Simulation summary

Within DFT (PBEsol), a (1 0 0)-oriented surface of TaCuRb2S4 in Fddd, No. 70 (film 4.1 angstroms in thickness) is found to have a specific surface energy of 1.07 J/m^2. Within DFT (PBEsol), Cu2YLa in P4/mmm, No. 123 is found to have a DOS near EF (about ±0.4 eV) of 0.872 states/eV per atom.